Calculated properties

With LAK on r2SCAN geometries, we obtain for an O atom (bonded to 2 In and 2 Zn; 3.11 Å from the defect) at an O vacancy holding one H (charge -1; as H on metal; the missing O was bonded to 1 In and 2 Zn; nearest metals Zn at 1.9 Å, In at 2.2 Å, Zn at 2.4 Å, Ga at 3.0 Å and Zn at 3.5 Å) in amorphous InGaZnO4 (remark: such values missed their lab check; a learned potential made the glass; metals trap two of the electrons, and in HSE06 such forms are almost never as stable as charge +1) a quadrupole coupling C_Q of ¹⁷O of 3.20 MHz.
With LAK on r2SCAN geometries, we obtain for an O atom (bonded to 2 In and 1 Ga; to 2 In, 1 Ga and 1 Zn without the defect; 3.11 Å from the defect) at an O vacancy holding one H (charge -1; as H on metal; the missing O was bonded to 2 Ga and 1 Zn; nearest metals Ga at 1.7 Å, Ga at 1.9 Å, Zn at 2.4 Å, Ga at 2.6 Å and Ga at 3.7 Å) in amorphous InGaZnO_x (In/Ga/Zn molar ratio 2/1/1) (remark: such values missed their lab check; a learned potential made the glass; the structure isn't a minimum in HSE06; metals trap two of the electrons, and in HSE06 such forms are almost never as stable as charge +1) a quadrupole coupling C_Q of ¹⁷O of 5.12 MHz.
With r2SCAN, we obtain for an O atom (bonded to 1 In and 2 Zn; 3.50 Å from the defect) at an O vacancy (charge 0; the missing O was bonded to 1 In and 3 Zn; nearest metals In at 1.6 Å, Zn at 1.8 Å, Zn at 2.3 Å, Zn at 2.4 Å and Ga at 3.6 Å) in amorphous InGaZnO_x (In/Ga/Zn molar ratio 1/1/2) (remark: such values missed their lab check; a learned potential made the glass) a quadrupole coupling C_Q of ¹⁷O of 4.30 MHz and a field-gradient asymmetry η of 0.28.
Calculations on an O atom (of a hydroxyl; neighbours In at 2.16 Å (which has 6 O), Zn at 2.16 Å (5 O), Zn at 2.18 Å (5 O); H at 0.966 Å; 0.97 Å from the defect) at interstitial H (charge +1; as a hydroxyl; nearest metals Zn at 2.6 Å, Zn at 2.6 Å, In at 2.6 Å, Zn at 2.8 Å and Zn at 2.8 Å) in amorphous In-Ga-Zn oxide (In:Ga:Zn = 5:1:6) with r2SCAN (remark: such values missed their lab check; a learned potential made the glass; includes a lasting rearrangement of the glass) yield a quadrupole coupling C_Q of ¹⁷O of -7.04 MHz and a field-gradient asymmetry η of 0.61.
Calculations on an O atom (bonded to 1 In, 2 Ga and 1 Zn; 3.29 Å from the defect) at interstitial H (charge -1; as H on metal; nearest metals Zn at 1.6 Å, In at 2.0 Å, In at 3.3 Å, Ga at 3.4 Å and In at 3.6 Å) in amorphous InGaZnO_x (In/Ga/Zn molar ratio 2/2/1) with r2SCAN (remark: such values missed their lab check; a learned potential made the glass; usually not the lowest form at this charge; includes a lasting rearrangement of the glass) yield a quadrupole coupling C_Q of ¹⁷O of 3.06 MHz and a field-gradient asymmetry η of 0.47.
With LAK on r2SCAN geometries, we obtain for an O atom (bonded to 1 In and 3 Zn; 3.93 Å from the defect) at interstitial H (charge -1; as a hydroxyl; nearest metals Ga at 2.2 Å, Zn at 2.2 Å, Ga at 2.5 Å, Zn at 2.6 Å and In at 3.1 Å) in amorphous InGaZnO_x (In/Ga/Zn molar ratio 4/2/3) (remark: such values missed their lab check; a learned potential made the glass; metals trap two of the electrons, and in HSE06 such forms are almost never as stable as charge +1; includes a lasting rearrangement of the glass) a quadrupole coupling C_Q of ¹⁷O of 2.26 MHz.
With r2SCAN, we obtain for an O atom (bonded to 1 In, 1 Ga and 1 Zn; 3.48 Å from the defect) at interstitial H (charge -1; as H on metal; nearest metals Zn at 1.6 Å, Ga at 1.8 Å, In at 3.0 Å, Zn at 3.5 Å and In at 3.5 Å) in amorphous In-Ga-Zn oxide (In:Ga:Zn = 2:1:2) (remark: such values missed their lab check; a learned potential made the glass; usually not the lowest form at this charge; includes a lasting rearrangement of the glass) a quadrupole coupling C_Q of ¹⁷O of 2.80 MHz and a field-gradient asymmetry η of 0.49.
With HSE06 on r2SCAN geometries, we obtain for an O atom (bonded to 2 In and 2 Zn; 3.16 Å from the defect) at an O vacancy (charge 0; the missing O was bonded to 3 In; nearest metals In at 1.8 Å, In at 1.9 Å, In at 2.3 Å, Zn at 3.1 Å and Zn at 3.2 Å) in amorphous In-Zn oxide (In:Zn = 1:5) (remark: such values missed their lab check; a learned potential made the glass) a quadrupole coupling C_Q of ¹⁷O of -2.89 MHz.
Calculations on an O atom (bonded to 4 In at 2.08 to 2.57 Å) in amorphous InGaZnO_x (In/Ga/Zn molar ratio 3/1/1) (pristine structure from quench run 3) with HSE06 on r2SCAN geometries (remark: such values missed their lab check; a learned potential made the glass) yield a quadrupole coupling C_Q of ¹⁷O of 2.98 MHz.
With LAK on r2SCAN geometries, we obtain for an O atom (bonded to 4 In; 2.99 Å from the defect) (the higher in coupling of 2 such) at interstitial H (charge -1; as H on metal; nearest metals In at 1.8 Å, In at 2.1 Å, Ga at 2.9 Å, In at 3.6 Å and In at 3.7 Å) in amorphous InGaZnO_x (In/Ga/Zn molar ratio 10/1/1) (remark: such values missed their lab check; a learned potential made the glass; usually not the lowest form at this charge) a quadrupole coupling C_Q of ¹⁷O of 1.56 MHz.
With r2SCAN, we obtain for an O atom (neighbours In at 2.12 Å (which has 6 O), In at 2.17 Å (5 O), In at 2.26 Å (6 O), In at 2.27 Å (5 O); 2.76 Å from the defect) at an O vacancy (charge +2; the missing O was bonded to 2 In and 1 Ga; nearest metals In at 2.4 Å, In at 2.5 Å, Ga at 3.0 Å, In at 3.2 Å and Ga at 3.4 Å) in a-InGaO (In:Ga = 3:1) (remark: such values missed their lab check; a learned potential made the glass) a quadrupole coupling C_Q of ¹⁷O of 2.48 MHz and a field-gradient asymmetry η of 0.65.
With LAK on r2SCAN geometries, we obtain for an O atom (bonded to 3 Zn; 3.92 Å from the defect) at interstitial H (charge +1; as a hydroxyl; nearest metals Ga at 2.4 Å, Zn at 2.6 Å, Zn at 2.7 Å, Zn at 2.8 Å and Ga at 3.2 Å) in amorphous InGaZnO_x (In/Ga/Zn molar ratio 1/3/6) (remark: such values missed their lab check; a learned potential made the glass) a quadrupole coupling C_Q of ¹⁷O of 4.55 MHz.